{"formula": "Si (Fd-3m) with Se on 0.781% of the Si sites (3.9×10²⁰ cm⁻³)", "case": "periodic array of neutral dopants, at the undoped r2SCAN lattice, no spin-orbit coupling", "xc": "TASK on r²SCAN geometries", "remark": "not checked against measurements; its carriers are neither clearly free nor bound", "theoretical occupied–unoccupied gap of the doped cell on the sampled k-grid [eV]": 0.041}
{"formula": "Ge:O (Fd-3m, 3.12 at.% substitutional, N_O = 1.4×10²¹ cm⁻³)", "case": "periodic array of neutral dopants, at the undoped r2SCAN lattice, site symmetry mm2, no spin-orbit coupling, conduction band edge taken at L", "xc": "r2SCAN meta-GGA", "remark": "not checked against measurements; the host is distorted throughout the cell; another form is close in energy, and other methods may prefer it; a negative gap means that bands overlap; its carriers are neither clearly free nor bound", "theoretical occupied–unoccupied gap of the doped cell on the sampled k-grid [eV]": -0.212}
{"formula": "heavily doped SiGe (F-43m) with 1.56% substitution of Ge by Se ([Se] = 3.7×10²⁰ cm⁻³)", "case": "ordered alloy, periodic array of neutral dopants, at the undoped r2SCAN lattice, no spin-orbit coupling", "xc": "HSE06 on r²SCAN geometries", "remark": "not checked against measurements; its carriers are neither clearly free nor bound", "theoretical occupied–unoccupied gap of the doped cell on the sampled k-grid [eV]": 0.165}